First-principles data

r2SCAN+rVV10 gives Bi4Se2S in R-3m a cell volume per atom of 29.9 Å3/atom.
r²SCAN predicts that monoclinic MgAl₂HfN₄ in Pc, monoclinic has a static dielectric constant of 9.4.
r²SCAN gives orthorhombic Hg₂Cd(101) in Pnnm, orthorhombic a surface energy γ of 0.29 J m-2.
r2SCAN+rVV10 predicts that tetragonal ZnCo₂S₃ in I4̄m2, tetragonal has a total magnetic moment per atom of 0.00 μ_B/atom.
r²SCAN gives columbite MgNb₂O₆ a r²SCAN fraction of the positive part of CTE(300 K) compensated by modes with γi < 0 of 1 %, a r2SCAN full-QHA average linear CTE at 300 K of 6.5 ppm/°C, a maximum coefficient of linear thermal expansion in any direction at 300 K (r2SCAN) of 6.9 ppm/°C, a minimum principal CTE α_min at 300 K (r2SCAN) of 5.8 ppm/°C, a coefficient of linear thermal expansion α along the lowest-expansion axis (300 K, r²SCAN) of 5.8 ppm/°C and an axial CTE anisotropy Δα (max − min) at T = 300 K, r2SCAN of 1.2 ppm/°C.
r²SCAN predicts that cubic K₄Ga₄Ge₁₂Si₇ in P4̄3n, cubic has an incompressibility of 63 GPa.
r²SCAN predicts that the (131) surface of Ca5P8 in C2/m has a surface energy γ of 0.64 J m-2.
HSE predicts that monoclinic AuSbS₂ in C2/c, monoclinic (temperature: 300) has a κL,c (300 K, BTE, HSE06) of 0.65 W m-1 K-1.
r2SCANh predicts that hexagonal BeMo₃O₇ in P6₃, hexagonal has a formation energy per atom of -2.16 eV atom⁻¹.
r²SCAN predicts that Tm4B6O15 in C2/c has a cell volume per atom of 9.2 Å3/atom.
HSE gives orthorhombic ordered Mg₀.₂Zn₀.₈S in Imm2, orthorhombic a theoretical min. direct gap of 3.59 eV.
HSEsol predicts that monoclinic BaYAlTiO₆ in Cm, monoclinic has a theoretical min. direct gap of 3.72 eV, a calculated density of 5.93 g/cm^3 and an energy relative to the most stable decomposition products of 79 meV atom⁻¹.
r2SCAN+rVV10 predicts that rhombohedral ScBr₃ in R3̄c, rhombohedral has a modulus of elasticity in shear of 22 GPa and a Young modulus of 53 GPa.
r²SCAN predicts that Li2Rh in R32 has a calculated density of 4.95 g/cm^3, an energy relative to the most stable decomposition products of 19 meV atom⁻¹, a cohesive energy Ec of 3.00 eV atom⁻¹ and a N(EF) of 0.51 per eV per atom.
r²SCAN gives hexagonal LiNbB₄ in P6/mmm, hexagonal a theoretical energy gap of 0.00 eV.
r2SCAN's bands with HSE06's correction to the gap (with spin-orbit coupling) gives cubic Ca₆Sn₂NH in Fm3̄m, cubic (temperature: 600, doping: 19) a theoretical bandgap including spin-orbit coupling (negative if the bands overlap) of 0.90 eV.
r2SCAN+D4 gives triclinic Al₄O₃(AsO₄)₂ in P1̄, triclinic (temperature: 300) a largest eigenvalue of κ_lat (r2SCAN, phonon BTE, T = 300 K) of 7.91 W m-1 K-1, a Tr(κL)/3 of the isotopically pure material at 300 K (BTE, r2SCAN functional) of 5.72 W m-1 K-1, a four-phonon scattering rate of heat-carrying phonons normalized to their total rate at 300 K (Boltzmann equation, r2SCAN functional) of 14.0 %, a phonon mean free path at 50% cumulative lattice thermal conductivity at 300 K (BTE, r2SCAN) of 15.2 nm, a lattice thermal conductivity along the a axis at 300 K from the Boltzmann transport equation with r2SCAN of 7.09 W m-1 K-1 and a b-axis κl at T = 300 K obtained by solving the BTE with the r²SCAN functional of 6.92 W m-1 K-1.
r²SCAN predicts that AuS in Cccm has an incompressibility of 14 GPa.
Meep, on r2SCAN with the gap of HSE06 predicts that tetragonal Ba₃RuH₆O in P4/mbm, tetragonal has a wire-grid polarizer extinction ratio at 193 nm of 40.2 dB and a wire-grid polarizer transmittance at 193 nm of 26 %.
r²SCAN predicts that hexagonal ordered Hf₀.₅Zr₀.₅Se in P6̄m2, hexagonal has an incompressibility of 131 GPa.
r2SCAN+U gives monoclinic FeAu₂RhO₄ in P2/m, monoclinic an incompressibility of 174 GPa.
r²SCAN predicts that cubic MgNi in Fd3̄m, cubic has a modulus of elasticity in shear of 55 GPa and a Young modulus of 134 GPa.
r²SCAN predicts that tetragonal Na₃IrB in P4/nmm, tetragonal has a total magnetic moment per atom of 0.00 μ_B/atom.
Boltzmann equation in PET-MAD, on a structure that the potential relaxed and DFT didn't gives CdSnAs2 in I-42d (temperature: 300, grain: 50) an average lattice thermal conductivity at 300 K for a grain size of 50 nm (BTE, machine-learning potential) of 2.66 W m-1 K-1.